Calculated properties

Al$_{2}$AsInN$_{2}$ [P3m1] by PBEsol (remark: doubtful) -> power reflection coefficient at 589 nm 40.41 %, refractive index at 589 nm 2.277
As$_{2}$B$_{3}$Ga$_{3}$N$_{4}$ [Amm2] by rev-vdW-DF2 -> power reflection coefficient at 589 nm 27.77 %, refractive index at 589 nm 3.189, optical constant k at λ = 589 nm 0.338, refractive index at 193 nm 1.889, optical constant k at λ = 193 nm 1.802
Al$_{2}$PbRb$_{2}$Sn [P4mm], at the lattice parameters of Rb$_{2}$In$_{2}$PbSn by r²SCAN (remark: doubtful) -> power reflection coefficient at 589 nm 44.95 %, optical constant k at λ = 589 nm 2.413
HNiSe$_{2}$ [Pmn2$_{1}$], at the lattice parameters of HNiS$_{2}$ by rev-vdW-DF2 -> power reflection coefficient at 589 nm 53.79 %, refractive index at 589 nm 2.145, optical constant k at λ = 589 nm 2.946, refractive index at 193 nm 1.603, optical constant k at λ = 193 nm 1.093
Al$_{2}$As$_{5}$In$_{4}$N [P3m1], under 4.5 GPa pressure by r²SCAN -> power reflection coefficient at 589 nm 29.30 %, refractive index at 589 nm 3.328, optical constant k at λ = 589 nm 0.312, refractive index at 193 nm 1.521, optical constant k at λ = 193 nm 2.551
AgAuBi8 [C222] by PBEsol (remark: doubtful) -> power reflection coefficient at 589 nm 67.60 %, optical constant k at λ = 589 nm 4.481
CTaTi$_{2}$ [Cmmm] by r²SCAN -> power reflection coefficient at 589 nm 51.55 %, refractive index at 589 nm 3.162, refractive index at 193 nm 1.625, optical constant k at λ = 193 nm 2.237
Cr$_{2}$N$_{4}$TiV [Pmm2], under 4.5 GPa pressure by SCAN -> power reflection coefficient at 589 nm 40.01 %, refractive index at 589 nm 2.683, optical constant k at λ = 589 nm 2.079, refractive index at 193 nm 2.210, optical constant k at λ = 193 nm 1.716
AsP$_{3}$ [R3m] by MS-PBEl -> power reflection coefficient at 589 nm 37.87 %, refractive index at 589 nm 3.838, optical constant k at λ = 589 nm 1.142, refractive index at 193 nm 1.456, optical constant k at λ = 193 nm 2.967
AlCu$_{2}$Rh$_{2}$Ti$_{3}$ [Pmm2] by BLYP -> power reflection coefficient at 589 nm 57.00 %, refractive index at 589 nm 3.191, optical constant k at λ = 589 nm 3.482, refractive index at 193 nm 1.085, optical constant k at λ = 193 nm 2.195
CNbV$_{2}$ [Cmcm] by MS-B86bl -> power reflection coefficient at 589 nm 54.56 %, refractive index at 589 nm 4.034, optical constant k at λ = 589 nm 3.189, refractive index at 193 nm 1.660, optical constant k at λ = 193 nm 2.535
Ag$_{3}$SbSn$_{2}$ [P4/mmm] by PBEsol (remark: doubtful) -> power reflection coefficient at 589 nm 77.22 %, refractive index at 589 nm 1.786, optical constant k at λ = 589 nm 4.858